formula  theory  remark  log10 of the high-pressure rate constant in s⁻¹ (200 °C)  log10 of the high-pressure rate constant in s⁻¹ (300 °C)  log10 of the high-pressure rate constant in s⁻¹ (400 °C)
gas-phase reaction BiH2(CF3) → BiH + CHF3  transition-state theory on ωB97M-V//PBE0-D3(BJ)  not checked against measurements; the products need a change of spin  -5.0  -1.8  0.5
the gas-phase reaction Ti(NHtBu)4 → Ti(NH2)(NHtBu)3 + Me2C=CH2  transition-state theory on ωB97M(2)//PBE0-D3(BJ)  not checked against measurements  -16.8  -11.6  -7.9
the gas-phase reaction GeMe3(NHiPr) → GeHMe3 + HN=CMe2  transition-state theory on r2SCAN-D4//PBE0-D3(BJ)  not checked against measurements  -17.8  -12.4  -8.6
gas-phase reaction Si(NHMe)4 → SiH(NHMe)3 + HN=CH2  transition-state theory on ωB97M-V//PBE0-D3(BJ)  not checked against measurements  -23.9  -17.4  -12.9
gas-phase reaction SiH3(OMe) → SiH2 + MeOH  transition-state theory on ωB97M(2)//PBE0-D3(BJ)  not checked against measurements  -22.2  -15.9  -11.5
gas-phase reaction GaH2Cl → GaH + HCl  transition-state theory on CCSD(T)//PBE0-D3(BJ)  not checked against measurements  -11.0  -6.7  -3.6
the gas-phase reaction BCl2(OEt) → BCl2(OH) + C2H4  transition-state theory on PBE0-D3(BJ)  not checked against measurements  -13.8  -9.0  -5.6
gas-phase reaction S(NEt2)2 → SH(NEt2) + EtN=CHMe  transition-state theory on r2SCAN-D4//PBE0-D3(BJ)  not checked against measurements  -5.8  -2.5  -0.1
the gas-phase reaction CrO2Et2 → CrO2HEt + C2H4  transition-state theory on PBE0-D3(BJ)//ωB97M-V  not checked against measurements  -3.3  -0.4  1.7
gas-phase reaction SiF3(OEt) → SiF3(OH) + C2H4  transition-state theory on ωB97M-V//PBE0-D3(BJ)  not checked against measurements  -13.4  -8.7  -5.3
gas-phase reaction GaMe2(NEt2) → GaMe2(NHEt) + C2H4  transition-state theory on CCSD(T)//PBE0-D3(BJ)  not checked against measurements  -18.2  -12.6  -8.7
gas-phase reaction GeH3(vinyl) → GeH4 + C2H2  transition-state theory on ωB97M-V//PBE0-D3(BJ)  not checked against measurements  -28.3  -20.9  -15.7
gas-phase reaction InH2(NEtMe) → InH3 + MeN=CHMe  transition-state theory on PBE0-D3(BJ)  not checked against measurements  -1.0  1.5  3.3
the gas-phase reaction Nb(NtBu)(OiPr)3 → Nb(NtBu)(OH)(OiPr)2 + propene  transition-state theory on PBE0-D3(BJ)  not checked against measurements  -14.4  -9.4  -5.9
gas-phase reaction SiH3(GeH3) → SiH2 + GeH4  transition-state theory on CCSD(T)//ωB97M-V  not checked against measurements; the saddle lies below the separated products  -9.5  -5.5  -2.6
the gas-phase reaction ZnH(OH) → Zn + H2O  transition-state theory on ωB97M(2)//PBE0-D3(BJ)  not checked against measurements; the program warned about an electronic state  -17.6  -12.1  -8.2